Simulation summary

According to r²SCAN, a (100) slab of tetragonal WMnIr6 in P4/mmm, no. 123 (outermost layer half a plane of MnIr, subsurface 2 Ir) has a work function of 4.70 eV.
At the r²SCAN level, the (0001) surface of Ti6Si2P in P-62m (ending in Ti3P over Ti3Si2) shows a work function of 2.83 eV.
According to r²SCAN, the (0001) surface of Ta4Nb3 in R-3m (ending in Nb over Ta, Ta, Nb and Ta) has a work function of 3.70 eV.
According to r²SCAN, a (110) slab of cubic YMn7O12 in Im-3, no. 204 (outermost layer 2 O, subsurface O) has a work function of 4.97 eV.
According to r²SCAN, a (11-20) slab of rhombohedral Ni3(O2)4 in R-3, no. 148 (outermost layer O, subsurface Ni2O2) has a work function of 5.18 eV.
According to r²SCAN, a (10-10) slab of hexagonal tungsten disilicide in P6_222, no. 180 (outermost layer W, subsurface 2 Si) has a work function of 4.35 eV. When WSi2 (I4/mmm) is measured, the work function is 4.62 eV.
At the r²SCAN level, the (11-20) surface of Co4ZnSi3 in R3 (ending in Si over CoSi) shows a work function of 5.21 eV.
At the r²SCAN level, a (10-10) slab of trigonal LaAl2Ge2 in P-3m1, no. 164 (outermost layer AlGe, subsurface AlGe) shows a work function of 4.63 eV.